PBE gives KTiPCl (space group #160) (on the lattice of KTiPBr) a magnetic moment of 0.2 μB/atom. PBEsol gives CdMnTe2 (space group #8) (+1.5% uniaxial strain along [010], other dimensions held) a magnetic moment of 0.0 μB/atom. PBE predicts that antifluorite Li6CoO4 has a magnetic moment of 0.3 μB/atom. r2SCAN+rVV10 gives Pd4Ni3 (space group #166) a magnetic moment of 0.6 μB/atom. LDA (VWN) predicts that AgCrTe2 (space group #160) (+3% biaxial strain in the (0001) plane) has a magnetic moment of 0.8 μB/atom. r2SCAN gives Mn2FeTe3 (space group R32) (-2.25% biaxial strain in the (0001) plane, other dimensions held) a magnetic moment of 1.8 μB/atom. AM05 gives FeCoPd (space group P3m1) (-2% uniaxial strain along [0001]) a magnetic moment of 1.6 μB/atom. rVV10 gives manganese(II) chloride (MnCl2) (space group #12) (-3.6% biaxial strain in the (001) plane) a magnetic moment of 0.0 μB/atom.